MoSeTe, isolated sheet, +2% in-plane biaxial strain; r2SCAN meta-GGA (remark: doubtful); ionization potential 5.76 eV
MoW2Te6, isolated sheet; DFT-LDA; ionization potential 4.98 eV
HfZrSeS3O2, isolated sheet, -2% in-plane biaxial strain; DFT (PBEsol) (remark: doubtful); ionization potential 4.91 eV
NiO8Cl2, isolated sheet, +0.5% in-plane biaxial strain; PBEsol+U; ionization potential 8.32 eV